According to transition-state theory on r²SCAN+rVV10, the etch step (*O)3SiF + HF(g) → (*O)2SiF2 + *OH (HF breaking the Si-O back bond; biaxially strained by -2%) on OH-terminated SiO$_2$(101) (α-cristobalite, single silanols, 4.9 OH nm⁻²) (1.57 nm² surface cell) (remark: this method missed its lab check on barriers; a lower path may exist) has a log base 10 of the number of barrier crossings per second per open site from the gas at 250 °C and 1 Torr of -6.5, a log base 10 of the number of barrier crossings per second per open site from the gas at 600 °C and 1 Torr of -2.8, a decadic logarithm of the barrier-crossing rate constant in s⁻¹ from the adsorbed state at 25 °C of -14.2, a decadic logarithm of the barrier-crossing rate constant in s⁻¹ from the adsorbed state at 250 °C of -2.9 and a decadic logarithm of the barrier-crossing rate constant in s⁻¹ from the adsorbed state at 600 °C of 3.2.

According to transition-state theory on HSE06-D3(BJ)//r²SCAN+rVV10, the reaction SiCl4(g) → SiCl3* + Cl* (dissociative adsorption; the two halves go to neighbouring atoms of two dimers in one row) at whichever two nearby dimer atoms give the lowest path (bare Ge and bare Ge) on 2×1 reconstruction of the clean Ge(001) surface (2.56 nm² surface cell) (remark: r2SCAN+rVV10 missed its lab check on barriers; a lower path may exist) has a decadic logarithm of the rate per available site in 1/s, from the gas phase over the barrier, at 1 Torr and 300 °C of 2.7, a decadic logarithm of the rate per available site in 1/s, from the gas phase over the barrier, at 1 Torr and 400 °C of 2.6, a decadic logarithm of the rate per available site in 1/s, from the gas phase over the barrier, at 1 Torr and 500 °C of 2.5, a log k (base 10, s⁻¹) referenced to the adsorbed state, T = 300 °C of 8.5, a log k (base 10, s⁻¹) referenced to the adsorbed state, T = 400 °C of 9.0 and a log k (base 10, s⁻¹) referenced to the adsorbed state, T = 500 °C of 9.4.

At the transition-state theory on RPBE//r²SCAN+rVV10 level, the etch step (*Si)3SiBr + HCl(g) → (*Si)2SiBrCl + *SiH (HCl breaking the Si-Si back bond) on Si(111):Br (1 Br per top Si) (1.15 nm² surface cell) (remark: r2SCAN+rVV10 missed its lab check on barriers) shows a log base 10 of the number of barrier crossings per second per open site from the gas at 25 °C and 1 Torr of -69.7, a log base 10 of the number of barrier crossings per second per open site from the gas at 250 °C and 1 Torr of -38.9 and a log base 10 of the number of barrier crossings per second per open site from the gas at 600 °C and 1 Torr of -22.4.